First-principles data

formula & symmetry & system & method & mean density of states in a window of roughly ±0.2 eV centred on EF [states/eV per atom] \\
\hline
ZrNb2Si2Ge & Cmmm, No. 65 & at 15 GPa & GGA-PBE & 0.461 \\